Nd2NiGeO6 (P21/c) by DFT-r2SCAN → calculated density 7.44 g/cm3, decomposition energy ΔEd (compound minus competing phases) -7 meV atom⁻¹
trigonal KSr2NF2 (P-3m1) by DFT-r2SCAN → calculated density 3.91 g/cm3, decomposition energy ΔEd (compound minus competing phases) 6 meV atom⁻¹, cohesive energy per atom 4.19 eV/atom
rhombohedral La4IrCu2Si3HCl (R3m) by DFT-PBEsol → calculated density 6.87 g/cm3, decomposition energy ΔEd (compound minus competing phases) -7 meV atom⁻¹, density of states at the Fermi level 0.52 per eV per atom
tetragonal LiHfPd (I4mm) by DFT-r2SCAN → calculated density 9.09 g/cm3, decomposition energy ΔEd (compound minus competing phases) 40 meV atom⁻¹, cohesive energy per atom 4.49 eV/atom, density of states at the Fermi level 0.40 per eV per atom
Ta3S2 (I4/mmm) by r2SCAN+rVV10 → calculated density 11.64 g/cm3, decomposition energy ΔEd (compound minus competing phases) 140 meV atom⁻¹, cohesive energy per atom 6.98 eV/atom, density of states at the Fermi level 0.36 per eV per atom
rhombohedral BiAlF6 (R-3) by DFT-r2SCAN → calculated density 5.25 g/cm3, decomposition energy ΔEd (compound minus competing phases) 52 meV atom⁻¹, cohesive energy per atom 4.58 eV/atom
orthorhombic LaYPbBi (Cmcm) by DFT-r2SCAN → calculated density 8.09 g/cm3, decomposition energy ΔEd (compound minus competing phases) 93 meV atom⁻¹, cohesive energy per atom 4.20 eV/atom, density of states at the Fermi level 0.47 per eV per atom
Cs4Na2Gd2H3F9 (Pm-3m) by DFT-r2SCAN → calculated density 4.65 g/cm3, decomposition energy ΔEd (compound minus competing phases) 30 meV atom⁻¹, cohesive energy per atom 4.14 eV/atom
monoclinic Fe2Cr4O15 (C2) by r2SCAN+U+rVV10 → calculated density 3.34 g/cm3, decomposition energy ΔEd (compound minus competing phases) 54 meV atom⁻¹
orthorhombic LaRe4Ge2 (Pnnm) by DFT-PBEsol → calculated density 14.39 g/cm3, decomposition energy ΔEd (compound minus competing phases) 128 meV atom⁻¹, density of states at the Fermi level 0.49 per eV per atom
Fe3Se4 (Fd-3m) by DFT-r2SCAN → calculated density 5.67 g/cm3, decomposition energy ΔEd (compound minus competing phases) 58 meV atom⁻¹, cohesive energy per atom 3.80 eV/atom, density of states at the Fermi level 0.79 per eV per atom [experiment: Fe3Se4 (monoclinic, pseudo NiAs type, C2/m): density 6.52 g/cm³ (powder, 293 K, X-ray density from cell, neutron diffraction)]
monoclinic Ba3MgNb32O56 (Pm) by DFT-r2SCAN → calculated density 6.22 g/cm3, decomposition energy ΔEd (compound minus competing phases) 15 meV atom⁻¹, cohesive energy per atom 6.79 eV/atom
monoclinic ZnBe3Se4 (C2) by r2SCAN+rVV10 → calculated density 4.64 g/cm3, decomposition energy ΔEd (compound minus competing phases) 10 meV atom⁻¹, cohesive energy per atom 3.92 eV/atom
tetragonal Ba3Ti2O7 (I4/mmm) by DFT-r2SCAN → calculated density 6.01 g/cm3, decomposition energy ΔEd (compound minus competing phases) 8 meV atom⁻¹, cohesive energy per atom 6.26 eV/atom
Ba4CuTi3O12 (C2/m) by r2SCAN+U → calculated density 5.91 g/cm3, decomposition energy ΔEd (compound minus competing phases) 30 meV atom⁻¹
triclinic CuInAsO3I (P-1) by r2SCAN+rVV10 → calculated density 5.44 g/cm3, decomposition energy ΔEd (compound minus competing phases) 39 meV atom⁻¹, cohesive energy per atom 4.00 eV/atom
monoclinic KCa4Hg2TlC16 (C2/m) by r2SCAN+rVV10 → calculated density 4.34 g/cm3, decomposition energy ΔEd (compound minus competing phases) 43 meV atom⁻¹, cohesive energy per atom 5.86 eV/atom, density of states at the Fermi level 0.30 per eV per atom
trigonal Li2YBiTe (P-3m1) by r2SCAN+D4 → calculated density 5.54 g/cm3
tetragonal Li3Cd28VSe32 (P-42m) by DFT-r2SCAN → calculated density 5.27 g/cm3, decomposition energy ΔEd (compound minus competing phases) 35 meV atom⁻¹, cohesive energy per atom 2.65 eV/atom
tetragonal Be2GaPN4 (I-42m) by DFT-r2SCAN → calculated density 4.24 g/cm3, decomposition energy ΔEd (compound minus competing phases) 10 meV atom⁻¹, cohesive energy per atom 5.17 eV/atom
trigonal Al8P6Te3 (P3m1) by DFT-r2SCAN → calculated density 3.32 g/cm3, decomposition energy ΔEd (compound minus competing phases) 108 meV atom⁻¹, cohesive energy per atom 3.88 eV/atom
Mg2ZnO3 (Fddd) by r2SCAN+rVV10 → calculated density 4.79 g/cm3, decomposition energy ΔEd (compound minus competing phases) 24 meV atom⁻¹, cohesive energy per atom 4.86 eV/atom
orthorhombic W3TeSe5 (Cmc21) by r2SCAN+rVV10 → calculated density 9.16 g/cm3, decomposition energy ΔEd (compound minus competing phases) 15 meV atom⁻¹, cohesive energy per atom 5.07 eV/atom
Sc6Ni13Pt3Si7 (R3m) by DFT-r2SCAN → calculated density 7.83 g/cm3, decomposition energy ΔEd (compound minus competing phases) 33 meV atom⁻¹, cohesive energy per atom 5.45 eV/atom, density of states at the Fermi level 0.63 per eV per atom